* Ca2NiO3Br in P4/nmm: rVV10 bulk modulus B 57 GPa
* Ru$_{2}$Ni in Cmcm: MACE-MPA-0 (machine-learned potential) bulk modulus B 273 GPa
* FeSi$_{5}$ in I4/mcm: DFT-r2SCAN bulk modulus B 148 GPa
* Nb$_{4}$CrMoB$_{4}$ in P4/m: DFT-r2SCAN bulk modulus B 271 GPa